Simulation summary

C3H5ClN2O (space group P21/c); LDA (remark: doubtful); harmonic mean of the directional hole effective masses: 4.216 m_e
CdZn2Se3 (space group Cmc21), at the lattice parameters of Zn2CdS3; LAK; harmonic mean of the directional hole effective masses: 0.391 m_e
C11H15CuCl2N2O2 (space group P1), at 2 GPa; r²SCAN+D3(BJ); harmonic mean of the directional hole effective masses: 3.269 m_e
ZrPbO3 (space group Amm2); EV93; harmonic mean of the directional hole effective masses: 0.656 m_e